Formula & Space group & Theory & Remark & Formation energy from the elements [eV/atom] \\
\hline
monoclinic Cu$_2$CoSiSe$_2$Te$_2$ & C2 & HSE & not the ground state; doubtful: it includes the strain energy of another functional's geometry & -0.39 \\
orthorhombic In$_4$AsSb$_3$ & Amm2 & LAK & doubtful: it includes the strain energy of another functional's geometry & -0.33 \\
hexagonal TiNbCAs & P$\bar{6}$m2 & GGA-PBEsol & - & -0.90 \\
orthorhombic Y$_2$In$_3$Al$_3$ & Pmmm & MS-PBEl & - & -0.43 \\
NaAuTe & F-43m & GGA-PBEsol & - & -0.34 \\
orthorhombic Hg$_3$ZnS$_2$Se$_2$ & Cmm2 & GGA-PBEsol & - & -0.32 \\
Hf2AgCu & P4/mmm & HSE & doubtful: it includes the strain energy of another functional's geometry & 0.09 \\
orthorhombic NaGeNO & Pmmn & GGA-PBEsol & - & -0.89 \\
tetragonal CaPd$_2$GeSi & I4mm & LDA & - & -0.83 \\
cubic VCu$_3$ & Fm$\bar{3}$m & r²SCAN & - & 0.16 \\
YScGe & P4/nmm & r2SCAN+SOC & - & -0.85 \\
BiRhI6 & C2 & r2SCAN+D3(BJ) & - & -0.67 \\
tetragonal HfTi$_2$In & P4/mmm & HSE & - & -0.11 \\
CsSrTlCl6 & P312 & GGA-PBEsol & - & -1.65 \\
Au2SiTe3 & Cmc21 & LDA & doubtful: it includes the strain energy of another functional's geometry & 0.11 \\
TaRu2Ti & Fm-3m & HSE & doubtful: it includes the strain energy of another functional's geometry & -0.75 \\
monoclinic Mg$_3$ZnSe$_2$Te$_2$ & C2 & GGA-PBEsol & - & -0.88 \\
rhombohedral Ga$_3$AlPAs$_3$ & R3m & r²SCAN & - & -0.51 \\
trigonal TaTiN & P31m & HSE & doubtful: it includes the strain energy of another functional's geometry & -1.26 \\
trigonal Sr$_3$SSe$_2$ & P$\bar{3}$m1 & GGA-PBEsol & - & -2.12 \\
AgZnF3 & Pm-3m & GGA-PBEsol & - & -1.67 \\
orthorhombic YTiNO$_2$ & I2$_1$2$_1$2$_1$ & GGA-PBEsol & - & -2.82 \\
rhombohedral Hg$_4$ZnSe$_2$Te$_3$ & R3m & SG4 & - & -0.17 \\
tetragonal CaS$_3$ & P$\bar{4}$2$_1$m & HSE & - & -0.98 \\
hexagonal LaScIn$_4$ & P6/mmm & GGA-PBEsol & - & -0.46 \\
cubic VRh & Pm$\bar{3}$m & PET-OMat-S (machine-learned potential) & - & -0.17 \\
rhombohedral ScAlO$_3$ & R$\bar{3}$ & LDA & - & -3.67 \\
RbK2H2F & I4/mmm & LDA & doubtful: it includes the strain energy of another functional's geometry & -1.15 \\
trigonal BeCd$_2$Te$_3$ & P3m1 & GGA-PBEsol & - & -0.29 \\
hexagonal Ti$_3$Cu$_3$SiGe$_2$ & P$\bar{6}$2m & PET-OMat-S (machine-learned potential) & - & -0.45 \\
monoclinic ZrSnSe$_2$Te$_2$ & C2/m & HSE & doubtful: it includes the strain energy of another functional's geometry & -0.72 \\
RuNi2AgAl4 & P4/mmm & GGA-PBEsol & - & -0.49 \\